optB88-vdW//rev-vdW-DF2 predicts that CH3CH(CH3)CH2C(CH3)CH3 adsorbed on Ru(10-15) (remark: the same calculation in rev-vdW-DF2 missed its lab check) has a formation energy with CH₄(g) and H₂(g) as reference states of 3.16 eV.